DFT results

| Formula | Space group | System | Theory | Remark | Surface energy [J/m²] |
|---|---|---|---|---|---|
| TaNb6Al | Pmm2 | (021) surface | r²SCAN | - | 2.46 |
| orthorhombic PF3(0 1 0) | Pnma | - | r²SCAN+rVV10 | - | 0.07 |
| tetragonal NaZn2AlTe4(0 0 1) | I-42m | - | r²SCAN+rVV10 | - | 0.42 |
| tetragonal CuBSe2(1 1 2) | P-4m2 | - | r²SCAN | - | 0.13 |
| Co3P | Cmcm | (130) surface | r²SCAN | - | 1.83 |
| orthorhombic KZnInSbAs(0 0 1) | Pnma | - | r²SCAN+rVV10 | - | 0.53 |
| cubic CaHgSi(3 1 0) | F-43m | - | r²SCAN | - | 0.58 |
| trigonal InSiSe3(0001) | P-31m | - | r²SCAN+rVV10 | - | 0.14 |
| triclinic Ga2OF4(1 -1 0) | P-1 | - | r²SCAN+rVV10 | - | 0.93 |
| rhombohedral Ge3Ir2S3(4-3-11) | R-3 | - | r²SCAN+rVV10 | may be polar | 1.32 |
| hexagonal WMoSe4(0001) | P-6m2 | - | r²SCAN+rVV10 | - | 0.18 |
| orthorhombic ScTaO4(0 1 0) | Cmmm | - | r²SCAN | - | 0.65 |
| tetragonal CsRbLuGaO4(1 0 1) | I-4 | - | r²SCAN | - | 0.79 |
| Sc3BiN | Pm-3m | (210) surface | r²SCAN | - | 1.08 |
| monoclinic HgIn2Te2(0 0 1) | P2_1/m | - | r²SCAN+rVV10 | - | 0.37 |
| rhombohedral LiBeP(11-20) | R3m | - | r²SCAN+rVV10 | - | 0.84 |